DFT results

| Compound | Case | Method | Remark | Result |
|---|---|---|---|---|
| bare Si(100)-p(2×2) with buckled dimers | reaction H2O → OH* + H* (dissociative adsorption), lateral cell size 1.18 nm² | r2SCAN+rVV10 | - | out-of-plane dipole moment change per cell from the starting surface to the transition state (outward positive) 0.32 e Å; net Hirshfeld charge on the reacting O centre at the saddle point -0.18 e; net Hirshfeld charge on the reacting H centre at the saddle point 0.05 e |
| α-cristobalite SiO2(101) slab with 4.9 single Si–OH groups per square nanometer of surface | reaction O-AlCl2* + N2H4 → O-AlCl(NHNH2)* + HCl (co-reactant's ligand exchange; following O-H* + AlCl3 → O-AlCl2* + HCl; the grafted Al is bonded to one O and one OH of the surface), lateral cell size 1.63 nm² | r2SCAN+rVV10 | the saddle covers only part of the step | out-of-plane dipole moment change per cell from the starting surface to the transition state (outward positive) -0.15 e Å |